Calculated properties

With HSE06 hybrid DFT, we obtain for a (001) slab of K2IrO4 [C2/m] (17.4 Å film) a largest spin moment on one atom of 0.435 μB.
With rVV10, we obtain for a two-dimensional (2D) nanosheet of WMo2S4Te2 [Cm] (2 layers) (remark: doubtful) an electron effective mass of 1.02 m_e.
With HSE06 hybrid DFT, we obtain for the (10-10) surface of Sc4RuZnGa2 [R-3m] (5.3 Å film) a work function of 3.49 eV.
With SevenNet-l3i5 (machine-learned potential), we obtain for LaRhNiSnSb [P4/nmm] a bulk modulus of 108 GPa.
With GGA-PBEsol, we obtain for a (100) slab of ZrTa2C [Cmmm] (7.2 Å film) a work function of 4.41 eV.
Calculations on a (110) slab of NbW2Ge2Si4 [I4mm] (6.9 Å film) with r2SCAN+SOC yield a work function of 4.27 eV.
Calculations on Mg2Hg2SeS3 [Pm] with PET-OMAD-S (machine-learned potential) yield a shear modulus (Hill average) of 14.78 GPa, a Young's modulus (Hill average) of 40.61 GPa, a highest zone-centre vibration of the computed cell of 342.4 cm⁻¹, an energy of mixing from MgHgSe2 and MgHgS2 in the Pmn21 structure of 15.35 meV/atom, a Poisson's ratio (Hill average) of 0.374 and a longitudinal speed of sound in a polycrystal of 3.738 km/s.
Calculations on a (10-10) slab of Fe2Co3Ge [P-3m1] (13.8 Å film) with MVS yield a magnetic moment of 1.80 μB/atom.
With HSE06 hybrid DFT, we obtain for a (001) slab of Ca3Ir2Zn3 [Cmcm] (14.8 Å film) a theoretical band gap of 0.00 eV.
With PBEsol+DMFT, we obtain for a film, in (001) orientation, of CrPd4 (about 8 Å thick) (remark: not the ground state) a theoretical band gap of 0.00 eV.
With HSE06 hybrid DFT, we obtain for Ti2SnO6 [P-31m] a lattice constant a of 4.996 Å, a lattice constant c of 4.440 Å, a density of 5.370 g/cm³, a mean distance to the nearest neighbour of 1.958 Å and a shortest distance between two atoms of 1.943 Å.
With r2SCAN+D3(BJ)-ATM, we obtain for a Cl-for-S substitution in KNa2PO3S [Cm] (1 in 4) a net spin moment of the cell of 1 μB and a largest spin moment on one atom of 0.143 μB.
With GGA-PBEsol, we obtain for TiRu2Ni3Al4 [P4mm] an elastic constant C33 of 280.9 GPa, an elastic constant C44 of 106.9 GPa, a Poisson's ratio (Hill average) of 0.285, a longitudinal speed of sound in a polycrystal of 6.714 km/s, a transverse speed of sound in a polycrystal of 3.681 km/s and an elastic Debye temperature of 524.4 K.
With HSE06 hybrid DFT, we obtain for a neutral Ga antisite on the P site (next to 3 B) in GaB3N2P2 [Cm] (32-atom cell) a density of states within about 0.4 eV of the Fermi level of 0.036 states/eV per atom.
With r2SCAN meta-GGA, we obtain for a (101) slab of Cs2SeF4Cl2 [I4/m] (17.4 Å film) an electron affinity of 2.91 eV.
With r2SCAN meta-GGA, we obtain for the (110) surface of W2Co3Pt4 [C2/m] (10.3 Å film) (remark: doubtful) a work function of 4.49 eV.
Calculations on Al substituting for Ni in NbNiB2 [Pnma] (12.5% Al) with HSE06 hybrid DFT yield a density of states within about 0.4 eV of the Fermi level of 0.249 states/eV per atom.
Calculations on a (100) slab of PuOs2Si2 [I4/mmm] (4.1 Å film) with r2SCAN meta-GGA (remark: doubtful) yield a magnetic moment of 0.72 μB/atom.
Calculations on Au3Cu12Zn10Ag2 [C2/m] (close pair) with HISS (remark: doubtful) yield a density of states within about 0.4 eV of the Fermi level of 0.250 states/eV per atom.
With GGA-PBEsol, we obtain for a (010) slab of ZrTi2WN2 [Amm2] (6.9 Å film) a work function of 3.73 eV.
With r2SCAN meta-GGA, we obtain for La3GeS2 [Immm] a density of states within about 0.2 eV of the Fermi level of 0.327 states/eV per atom.
With rev-vdW-DF2, we obtain for the (110) surface of RuZn4 [I4/m] (4.4 Å film) a density of states within about 0.2 eV of the Fermi level of 0.576 states/eV per atom.
With AM05, we obtain for a neutral Ge vacancy in Na6CdGe2 [C2/m] (36-atom cell, from the pure elements) (remark: doubtful: it includes the strain energy of another functional's geometry) a formation energy of 1.11 eV.
Calculations on a (010) slab of RbNa4I5 [C2/m] (9.3 Å film) with GGA-PBEsol yield a surface energy of 0.19 J/m2.